Computed values

Task: estimate the hybrid DFT (HSE06) result for monoclinic Nb₂Ni in C2/m.
Answer: theoretical E_gap 0.00 eV